Calculated properties

[MACE-MPA-0 (machine-learned potential)] Zr₃HfO₈ (space group No. 166): lowest zone-centre optic mode frequency (negative when imaginary) = 77.17 cm⁻¹
[DFT-PBE] CaCN2 (space group R-3m), -2.4% uniaxial strain along [11-20]: lowest zone-centre optic mode frequency (negative when imaginary) = 236.0 cm⁻¹, mean high-frequency relative permittivity = 3.374, direction-averaged n(0) = 1.837